DFT results

crystal  space group  system  theory  remark  result
CoI2O6  P21  (100) surface, 10.8 Å film  r2SCAN+rVV10  -  largest atomic spin magnetic moment 2.649 μB
KAuCl2  No. 12  (100) surface plane, slab thickness = 8.1 Å  WC  -  electron affinity (EA) 2.63 eV
ScU3Co6Ge2  No. 156  -  SevenNet-0 (machine-learned potential)  -  average volume per atom 14.7 Å³ per atom
ZrRuRhGa  No. 216  (110) surface plane, slab thickness = 4.4 Å  r²SCAN  -  work function φ 4.14 eV
YCuPb  -  (10-10)-oriented slab, ≈8 Å thick, Cu → Au substitution at the outermost Cu sites  HSE06  -  work function φ 4.73 eV
LaIrSiN  P4/nmm  -  AM05  -  average DOS within approximately ±0.4 eV of the Fermi level 0.333 states/eV per atom
Ni3Te2Se4  No. 12  -  SevenNet-l3i5 (machine-learned potential)  -  ΔEf -0.26 eV/atom
Ti5SiO12  No. 1  -  rigid-ion Morse (force field)  doubtful  alloy formation enthalpy from the C2/c parent compounds SiO2 and TiO2 8.957 meV/atom
Y2MnPt3Al4  No. 21  Cd-for-Al substitution (site 2 of 3), 1-in-12 replacement  HSE12s  -  average DOS within approximately ±0.4 eV of the Fermi level 0.490 states/eV per atom; spin polarization ratio near the Fermi energy -3.28 %; total spin moment ms of the cell 11.85 μB; largest atomic spin magnetic moment 4.348 μB
Ta2WCo9  No. 164  -  HSE06  -  average DOS within approximately ±0.4 eV of the Fermi level 0.478 states/eV per atom
A15 Cr3Si  -  Pd-for-Cr substitution, 1-in-24 replacement  r2SCAN+rVV10  -  substitution energy E_sub 1.51 eV
CaMg2La  No. 225  Ti-for-Ca substitution, 1-in-8 replacement  HSE06  -  average DOS within approximately ±0.4 eV of the Fermi level 0.681 states/eV per atom; spin polarization ratio near the Fermi energy -0.61 %; total spin moment ms of the cell 1.912 μB; largest atomic spin magnetic moment 1.839 μB
Hf2Zr2Co2In5  No. 10  neutral Co antisite on the Zr site, 33 atoms/cell  HSE12  -  average DOS within approximately ±0.4 eV of the Fermi level 0.321 states/eV per atom; spin polarization ratio near the Fermi energy 20.84 %; total spin moment ms of the cell 9.268 μB; largest atomic spin magnetic moment 2.464 μB
Co2Pd3Ni  P3m1  -  PET-OMat-S (machine-learned potential)  -  ΔEf 0.06 eV/atom
Li2TlAsSe4  I-42m  -  HSE06  -  ΔEf -0.67 eV/atom
CaRhIrSn2  No. 129  (100) surface plane, slab thickness = 6.6 Å  PBEsol  -  surface energy σ 1.15 J/m^2